DFT results

We ran HSE on interstitial H in amorphous In-Ti oxide (In:Ti = 5:1) (mean over 3 sites with 2 In + 1 Ti around the hydroxyl's O, Fermi level at the conduction band minimum, against ½H2) (remark: a learned potential made the glass; not checked against measurements; single trapped electrons weren't searched, and may be lower in hybrids) and found that its formation energy (charge +1) is -0.72 eV.

When MoCpN adsorbed on Mo(110) precovered with 10.7 O per nm² (1.12 nm² surface supercell) is calculated with rev-vdW-DF2 (remark: this method missed its lab check on clean surfaces; the layer has a lower arrangement that the search missed), the formation energy (against Mo(s), CH4(g), NH3(g) and H2(g)) is 3.94 eV.

When adsorbed SiH2I on Si-terminated NbSi2(10-12) carrying 16.9 pre-adsorbed Nb per nm² (1.53 nm² surface supercell) is calculated with optB88-vdW//rev-vdW-DF2 (remark: the same calculation in rev-vdW-DF2 missed its lab check on clean surfaces; an adsorbed state may be short-lived; the layer has a lower arrangement that the search missed; the layer is metastable), the formation energy (against SiH4(g), HI(g) and H2(g)) is -2.96 eV.

We ran rev-vdW-DF2 on atomic C adsorbed on Al/Co-terminated CoAl(110) precovered with 4.4 N per nm² (0.91 nm² cell) (remark: this method missed its lab check on clean surfaces; the program warned about an electronic state) and found that its formation energy (against CH4(g) and H2(g)) is 2.13 eV and its change in adsorption energy from the clean surface (positive if weaker) is 0.66 eV.

When RhCl adsorbed on Rh(211) precovered with 15.0 O per nm² (1.07 nm² cell) is calculated with rev-vdW-DF2 (remark: this method missed its lab check on clean surfaces; the surface itself rearranges; the layer rearranges into a higher form than its reference, and a lower one may exist; the search may have missed a lower arrangement of the layer), the formation energy (against Rh(s), HCl(g) and H2(g)) is 0.11 eV and the change in adsorption energy from the clean surface (positive if weaker) is 1.28 eV.

We ran r²SCAN+rVV10//rev-vdW-DF2 on Al(CH3)2 adsorbed on Al-terminated γ-TiAl(110) precovered with 10.2 CH3 per nm² (1.37 nm² surface supercell) (remark: the same calculation in rev-vdW-DF2 missed its lab check on clean surfaces; the surface itself rearranges; a bond is so stretched that an adsorbate may be little more than its pieces; the layer rearranges into a higher form than its reference, and a lower one may exist; an adsorbed state may be short-lived; the layer has a lower arrangement that the search missed; may include a further rebuilding of the surface; the slab's lower magnetic state isn't used) and found that its formation energy (against Al(s), CH4(g) and H2(g)) is 1.76 eV and its change in adsorption energy from the clean surface (positive if weaker) is 1.18 eV.

When Zr(N(CH3)2)3Cp adsorbed on Si-terminated ZrSi2(021) (axes c < a < b) is calculated with rev-vdW-DF2 (remark: this method missed its lab check), the formation energy (against Zr(N(CH3)2)3Cp(g)) is -1.37 eV and the formation energy (against Zr(s), CH4(g), NH3(g) and H2(g)) is 7.77 eV.

When interstitial-type O defect near the boundary of non-crystalline HfO2 on non-crystalline InGaZnO4 (host a-InGaZnO4, depth from interface 2: 4.5 Å, bonded neighbors: 2 O at q = +2, 1 In and 2 Zn at q = -2, Fermi level: VBM of a-InGaZnO4, reservoir: O2 molecules) is calculated with HSE (remark: one site in one model; not checked against measurements), the formation energy (charge 0) is 1.42 eV.

When Ni(tmeda)(CH3)Cl adsorbed on Al-terminated Ni2Al3(10-11) (tmeda: tetramethylethylenediamine) is calculated with optB88-vdW//rev-vdW-DF2 (remark: the same calculation in rev-vdW-DF2 missed its lab check; a bond is so stretched that an adsorbate may be little more than its pieces), the formation energy (against Ni(s), CH4(g), NH3(g), HCl(g) and H2(g)) is 1.99 eV.

We ran HISS on interstitial-type O defect near the boundary of non-crystalline HfO2 on non-crystalline InGa3Zn2O8 (0.1 Å into the amorphous HfO2 from interface 2, bonded to 1 In + 2 O at charge +2, bonded to 2 Ga + 1 In + 1 Zn at charge -2, Fermi level at the VBM of amorphous InGa3Zn2O8, against O2 molecules) (remark: one site in one model; its depth differs with its charge; not checked against measurements) and found that its formation energy (charge +2) is -2.12 eV.

When an O vacancy near the interface of amorphous La2O3 on amorphous SiO2 (4.9 Å into the amorphous La2O3 from interface 1, at a site bonded to 4 La, Fermi level at the VBM of amorphous La2O3, against O2 molecules) is calculated with HSE (remark: one site in one model; includes a wider rearrangement of the stack; not converged with the cell's size; not checked against measurements), the formation energy (charge +1) is 1.68 eV, the formation energy (charge 0) is 5.60 eV and the formation energy (charge -2) is 14.37 eV.

We ran rev-vdW-DF2 on Si-terminated PtSi(011) (axes b < a < c) with 15.8 Si per nm² preadsorbed plus adsorbed atomic H (1.58 nm² surface supercell) (remark: this method missed its lab check on clean surfaces; the surface itself rearranges; the layer rearranges into a lower form than its reference; an adsorbed state may be short-lived; the search may have missed a lower arrangement of the layer) and found that its formation energy (against H2(g)) is -0.64 eV and its change in adsorption energy from the clean surface (positive if weaker) is 0.01 eV.

When Al(Me-amd)I adsorbed on Al/Cu-terminated θ-CuAl2(101) (Me-amd: N,N'-dimethylacetamidinate) is calculated with RPBE//rev-vdW-DF2 (remark: the same calculation in rev-vdW-DF2 missed its lab check), the formation energy (against Al(s), CH4(g), NH3(g), HI(g) and H2(g)) is 3.23 eV.

We ran optB88-vdW//rev-vdW-DF2 on atomic O adsorbed on Ru(10-15) precovered with 1.2 chd per nm² (1.69 nm² cell, chd: 1,3-cyclohexadiene) (remark: the same calculation in rev-vdW-DF2 missed its lab check on clean surfaces) and found that its formation energy (against H2O(g) and H2(g)) is -0.90 eV.

When interstitial oxygen in amorphous indium gallium zinc oxide (In:Ga:Zn = 3:1:1) (site where the defect resides as a peroxide in charge state 0, first O coordinated by In (2.26, 2.29, 2.31 Å), second O by In (2.27, 2.28 Å), Fermi level at the conduction band minimum, relative to ½O2) is calculated with HSE (remark: a learned potential made the glass; not checked against measurements, and a related check on crystals missed; one site in one model; includes a lasting rearrangement of the glass), the formation energy (charge -2) is 0.06 eV.

We ran r²SCAN+rVV10 on interstitial oxygen close to the interface of a-HfO2 on 1L MoS2 (0.2 Å into the monolayer MoS2 from interface 2, bonded to 1 Hf + 1 S at charge 0, bonded to 1 H + 2 Hf at charge -2, Fermi level at the VBM of monolayer MoS2, against O2 molecules) (remark: one site in one model; not checked against measurements) and found that its formation energy (charge 0) is -0.84 eV and its formation energy (charge -1) is 0.98 eV.